formula & symmetry & theory & result \\
\hline
PtAu3 & C2/m & DFT (r2SCAN) & reflectivity at 450 nm 54 %; reflectivity at 550 nm 58 %; reflectivity at 633 nm 63 %; reflectivity at 650 nm 64 % \\
thortveitite-type Mn$_2$As$_2$O$_7$ & - & r2SCAN+U & zz component of the Mn electric-field-gradient tensor in its principal axis system 3.25 ×10²¹ V/m²; EFG asymmetry parameter η at the Mn site 0.44; size of the Mn NMR quadrupolar coupling C$_Q$ 26.0 MHz; highest nuclear quadrupole resonance frequency of manganese 7.52 MHz; zz component of the As electric-field-gradient tensor in its principal axis system 15.7 ×10²¹ V/m²; EFG asymmetry parameter η at the As site 0.03 \\
Cs1 Cu2 F7 K2 & I4/mmm & r2SCAN+U & ΔH$_f$ -2.46 eV atom⁻¹ \\
As1 Cu2 O5 & Pnnm & DFT (r2SCAN) & nearest-neighbour bond length d(As–O) 1.68 Å; nearest-neighbour bond length d(Cu–O) 1.85 Å \\
Al1 Ga1 Mg1 Se1 Te3 & P1 & r2SCAN+rVV10 shifted to the HSE06 gap & long-wavelength limit of the optical refractive index n$_∞$ 2.60; high-frequency relative permittivity 6.78; refractive index at 589 nm 2.85; birefringence Δn at long wavelengths 0.053; birefringence (λ = 589 nm) 0.106; direct-transition absorption onset at α = 1 × 10⁴ cm⁻¹ 2.67 eV \\
Be2 Eu1 F8 K2 & R$\bar{3}$m & r2SCAN shifted to the HSE06 gap & long-wavelength limit of the optical refractive index n$_∞$ 1.44; high-frequency relative permittivity 2.07; refractive index at 589 nm 1.45; birefringence Δn at long wavelengths 0.005; birefringence (λ = 589 nm) 0.004; Abbe value 69 \\
Cu3 Nb1 O4 & I$\bar{4}$2m & DFT (r2SCAN) & bare plasma frequency ω$_{pl}$ 0.36 eV; Fermi velocity v$_F$ (rms) 1.48 ×10⁵ m/s; interconnect figure of merit ρλ 726 ×10⁻¹⁶ Ω m²; lowest Drude plasma frequency 0.34 eV; maximum plasma frequency 0.40 eV; resistivity–mean free path product along the best axis 537 ×10⁻¹⁶ Ω m² \\
In1 Pd3 Ti1 & C2/c & DFT (r2SCAN) & resistivity–mean free path product along the worst axis 30.3 ×10⁻¹⁶ Ω m² \\
Fr2RbCuF6 & Fm-3m & DFT (r2SCAN) & calculated minimum direct band gap 2.33 eV; calculated band-gap energy (incl. SOC) 2.32 eV \\
Cu3 P2 Sr1 & C2/m & DFT (r2SCAN) & number of 3d electrons per copper atom in filled states 9.7; centroid of the occupied Cu 3d PDOS (E$_F$ = 0) -3.41 eV; number of 3p electrons per phosphorus atom in filled states 4.3; centroid of the occupied P 3p PDOS (E$_F$ = 0) -3.93 eV \\
Al2 Ba3 Ge4 & C2/m & DFT (r2SCAN) & shear elastic modulus 32.9 GPa; Young's modulus E 79.9 GPa; ν 0.21; ρ 5.14 g/cm³; bulk modulus B 46.1 GPa; universal anisotropy index A^U 0.52 \\
Co$_2$CrIn Heusler alloy & - & DFT (r2SCAN) & cobalt 3d density of states at the Fermi energy per eV per cobalt atom 0.71; chromium 3d density of states at the Fermi energy per eV per chromium atom 1.33; indium 5s density of states at the Fermi energy per eV per indium atom 0.070; indium 5p density of states at the Fermi energy per eV per indium atom 0.28 \\
Ca3 Ge4 Rh4 & Immm & DFT (r2SCAN) & real permittivity ε′ at 633 nm -4.3; imaginary relative permittivity (2nk) at 633 nm 18 \\
AcSi7P10 & P1 & DFT (r2SCAN) & density of states at the Fermi energy including spin-orbit interaction 0.22 per eV per atom \\
Cr2 Mn1 Sc1 Se6 & R3 & DFT (r2SCAN) & mean Bader atomic volume of manganese 11.2 Å³; mean Bader atomic volume of scandium 10.6 Å³; mean Bader atomic volume of chromium 11.1 Å³; mean Bader atomic volume of selenium 28.3 Å³ \\
Pt4 Sb4 Ti2 Zr1 & I$\bar{4}$2m & r2SCAN shifted to the HSE06 gap & long-wavelength limit of the optical refractive index n$_∞$ 3.89; high-frequency relative permittivity 15.1; refractive index at 589 nm 5.34; birefringence Δn at long wavelengths 0.061; birefringence (λ = 589 nm) 0.073; direct-transition absorption onset at α = 1 × 10⁴ cm⁻¹ 2.02 eV \\